compound & space group & case & method & lattice constant a [Å] & lattice constant c [Å] & mean distance from the doped site to its 4 nearest neighbours [Å] & change in volume per atom [%] \\
\hline
tetragonal ordered CdS$_{0.5}$Se$_{0.5}$ & P-4m2 & As$_\text{S}$, 1/8 substitution & DFT (r2SCAN) & 4.259 & 6.005 & 2.590 & 0.635 \\